DFT results

With r²SCAN+U, we obtain for LiMgNiFeO₄ (I4̄m2) a shear modulus of 111 GPa and a Young's modulus of 274 GPa.
With r²SCAN, we obtain for MgFe₄P₂ (Pnnm) a shear modulus of 65 GPa and a Young's modulus of 165 GPa.
Calculations on TlBiO₄ (P2₁/c) with r²SCAN yield a shear modulus of 47 GPa and a Young's modulus of 126 GPa.
Calculations on Zn₆TcO₈ (Fm3̄m) with r²SCAN yield a shear modulus of 62 GPa and a Young's modulus of 164 GPa.
With r²SCAN, we obtain for Li₄CrSi₅N₁₀ (Cm) a shear modulus of 105 GPa and a Young's modulus of 256 GPa.
With r²SCAN, we obtain for LiMnTaS3 (P3m1) a shear modulus of 41 GPa and a Young's modulus of 104 GPa.
With r²SCAN+rVV10, we obtain for Cs₁₀MoAs₁₄O₃SI₂ (P1) a shear modulus of 5 GPa and a Young's modulus of 13 GPa.
Calculations on K2Co2O3 (C2/m) with r²SCAN yield a shear modulus of 13 GPa and a Young's modulus of 36 GPa.
Calculations on CaCrSb (P6̄2m) with r²SCAN+rVV10 yield a shear modulus of 37 GPa and a Young's modulus of 91 GPa.
With r²SCAN+U+rVV10, we obtain for Cu9Si12CO32F6 (P-1) a shear modulus of 27 GPa and a Young's modulus of 71 GPa.
Calculations on wurtzite-derived Zn₂PN₃ with r²SCAN yield a shear modulus of 105 GPa and a Young's modulus of 266 GPa.
Calculations on PtTe (R3̄m) with r²SCAN yield a shear modulus of 25 GPa and a Young's modulus of 65 GPa.